{"formula": "SmTlK2I6", "sg": "R3", "xc": "r2SCAN+rVV10 shifted to the HSE06 gap", "n_o(589 nm)": 2.04, "index of refraction for c-polarized light (589 nm)": 2.03}
{"formula": "Al3Zn3CuPd2", "sg": "P-62m", "xc": "r²SCAN", "⟨V_Bader⟩(Pd) [Å3]": 22.1, "⟨V_Bader⟩(Cu) [Å3]": 15.5, "⟨V_Bader⟩(Zn) [Å3]": 13.7, "⟨V_Bader⟩(Al) [Å3]": 8.9}